First-principles data

GGA-PBE predicts that a Cl dopant on a Se site (ClSe) in a sheet of ordered InSe0.5S0.5 (sublattice concentration 1/9) (remark: doubtful) has a M_tot per cell of 0.500 μB and a highest spin moment of any atom of 0.019 μB. PBE+D3 gives a N dopant on an O site (NO) (next to 4 Zn) in MgCdZn2O4 in R3m (doped with 6.25% nitrogen, biaxially strained by +0.75% in the ordered crystal's own (0001) plane) a M_tot per cell of 1 μB and a highest spin moment of any atom of 0.481 μB. GGA-PBE predicts that a Hg dopant on a B site (HgB) in Na3BN2 in P2_1/c (sublattice concentration 1/4) has a M_tot per cell of 0.999 μB and a highest spin moment of any atom of 0.323 μB. GGA-PBE gives a neutral Ge vacancy defect (VGe) in B20 CoGe (simulation box of 32 atoms) (remark: doubtful: the moment doesn't fit the electron count, so bands are partly filled on this k-mesh) a M_tot per cell of 4.8 μB and a highest spin moment of any atom of 0.590 μB.